aqueous species Zr(C₂H₃O₂)(OH)₂(H₂O)₅⁺, dodecahedral, singlet, ligand bound by 1 carboxyl O; ligand, in any protonation state: acetate by B3LYP-D4/C-PCM with 12 explicit outer waters => average Zr–O(carboxyl) bond length 2.159 Å, average zirconium–hydroxide bond distance 2.083 Å, mean Zr–O(H2O) bond length 2.331 Å, H-bond count with outer waters (solute as donor) 10, number of hydrogen bonds donated to the solute by outer-shell water molecules 5